Computed values

We ran PBEsol on ordered Al0.5Ga0.5Te (No. 129) (SL with (m, n) = (2, 2)) and found that its E_f is -0.24 eV per atom.

When Ag2SnAsP (No. 10) (SL with (m, n) = (1, 1)) is calculated with LDA (remark: doubtful: it includes the strain energy of another functional's geometry), the E_f is 0.13 eV per atom.

When Pd2AgAl (No. 123) is calculated with LDA (remark: doubtful: it includes the strain energy of another functional's geometry), the E_f is -0.61 eV per atom.

We ran AM05 on VRu3 (No. 221) (remark: doubtful: it includes the strain energy of another functional's geometry) and found that its E_f is -0.06 eV per atom.